Calculated properties

ωB97M-V//ωB97X-D3(BJ) run on gas-phase dissociation AuCl(PMe3)⁺ → AuCl + PMe3⁺ (remark: not checked against measurements) finished: dissociation energy at 0 K = 1.88 eV
ωB97M-V//ωB97X-D3(BJ) run on gas-phase dissociation SnMe3(NMe2)⁺ → SnMe2(NMe2)⁺ + CH3 (remark: not checked against measurements) finished: dissociation energy at 0 K = 1.85 eV
ωB97M-V//ωB97X-D3(BJ) run on reaction SnCl2(CO)⁺(g) → SnCl2⁺(g) + CO(g) (remark: not checked against measurements) finished: dissociation energy at 0 K = 0.66 eV
ωB97M-V//ωB97X-D3(BJ) run on anion dissociation (ZrCl3(OAc)⁻ → ZrCl2(OAc)⁻ + Cl, gas phase) (remark: not checked against measurements; a ground state's spin is unsure; spin-contaminated) finished: dissociation energy at 0 K = 5.06 eV
ωB97M-V//ωB97X-D3(BJ) run on breakup of the free negative ion BClBr⁻ into BBr and Cl⁻ fragments (remark: not checked against measurements) finished: dissociation energy at 0 K = 1.47 eV
ωB97M-V//ωB97X-D3(BJ) run on gas-phase dissociation AlMe(NMe2)⁺ → AlMe⁺ + NMe2 (remark: not checked against measurements) finished: dissociation energy at 0 K = 3.84 eV
ωB97M-V//ωB97X-D3(BJ) run on gas-phase dissociation GeCp2⁻ (rearranged) → GeCp⁻ (rearranged) + Cp (remark: not checked against measurements) finished: dissociation energy at 0 K = 2.30 eV
ωB97M-V//ωB97X-D3(BJ) run on gas-phase dissociation Rh(EtCp)(CO)⁺ → Rh(EtCp)⁺ + CO (remark: not checked against measurements) finished: dissociation energy at 0 K = 1.53 eV
ωB97M-V//ωB97X-D3(BJ) run on the gas-phase dissociation Mo(OAc)3⁻ → Mo(OAc)2⁻ + OAc (remark: not checked against measurements; a ground state's spin is unsure) finished: dissociation energy at 0 K = 4.72 eV
ωB97M-V//ωB97X-D3(BJ) run on the gas-phase dissociation YCl3(SMe2)⁺ → YCl2(SMe2) + Cl⁺ (remark: not checked against measurements) finished: dissociation energy at 0 K = 9.43 eV
ωB97M-V//ωB97X-D3(BJ) run on gas-phase dissociation TeMe(SH)⁻ → TeMe + SH⁻ (remark: not checked against measurements) finished: dissociation energy at 0 K = 0.72 eV
ωB97M-V//ωB97X-D3(BJ) run on gas-phase dissociation GeEtCl3⁺ → GeCl3 + C2H5⁺ (remark: not checked against measurements) finished: dissociation energy at 0 K = 1.09 eV
ωB97M-V//ωB97X-D3(BJ) run on anion dissociation (IrClBr3⁻ → IrClBr2⁻ + Br, gas phase) (remark: not checked against measurements; a ground state's spin is unsure) finished: dissociation energy at 0 K = 2.71 eV
ωB97M-V//ωB97X-D3(BJ) run on gas-phase dissociation (CF3CO)2O⁺ → CF3CO2⁺ (as loosely held pieces) + CF3CO, parent molecule: trifluoroacetic anhydride (remark: not checked against measurements) finished: dissociation energy at 0 K = 0.18 eV
ωB97M-V//ωB97X-D3(BJ) run on gas-phase reaction SnCl4(OH2)⁻ (weakly bound complex) → SnCl3(OH2) + Cl⁻ (remark: not checked against measurements) finished: dissociation energy at 0 K = 2.37 eV
ωB97M-V//ωB97X-D3(BJ) run on Cl⁺ elimination from AlCl(NH3)⁺ in vacuum to yield Al(NH3) (remark: not checked against measurements; a structure keeps a stray imaginary mode) finished: dissociation energy at 0 K = 10.91 eV
ωB97M-V//ωB97X-D3(BJ) run on gas-phase dissociation Al(NEtMe)2⁺ → Al(NEtMe)⁺ + NEtMe (remark: not checked against measurements) finished: dissociation energy at 0 K = 3.92 eV
ωB97M-V//ωB97X-D3(BJ) run on gas-phase dissociation BCl2(PH3)⁻ → BCl(PH3)⁻ (rearranged) + Cl (remark: not checked against measurements) finished: dissociation energy at 0 K = 2.19 eV
ωB97M-V//ωB97X-D3(BJ) run on gas-phase dissociation IrCp(CO)(NCMe)⁺ → IrCp(NCMe) + CO⁺, NCMe: acetonitrile (remark: not checked against measurements) finished: dissociation energy at 0 K = 10.91 eV
ωB97M-V//ωB97X-D3(BJ) run on gas-phase dissociation Mo(NtBu)2Cl2⁺ → Mo(NtBu)Cl2 + NtBu⁺ (rearranged) (remark: not checked against measurements; the double hybrid and the other functionals disagree) finished: dissociation energy at 0 K = 1.96 eV
ωB97M-V//ωB97X-D3(BJ) run on gas-phase dissociation IrCp(C2Me2)⁺ → Ir(C2Me2)⁺ + Cp, C2Me2: 2-butyne (remark: not checked against measurements; a ground state's spin is unsure) finished: dissociation energy at 0 K = 4.63 eV
ωB97M-V//ωB97X-D3(BJ) run on Cl⁺ elimination from MoOCl(NH2)⁺ in vacuum to yield MoO(NH2) (remark: not checked against measurements) finished: dissociation energy at 0 K = 9.28 eV
ωB97M-V//ωB97X-D3(BJ) run on the gas-phase dissociation WCl(NH2)⁻ → W(NH2)⁻ + Cl (remark: not checked against measurements) finished: dissociation energy at 0 K = 5.37 eV
ωB97M-V//ωB97X-D3(BJ) run on gas-phase dissociation W(OMe)4⁺ → W(OMe)3⁺ + OCH3 (remark: not checked against measurements) finished: dissociation energy at 0 K = 3.32 eV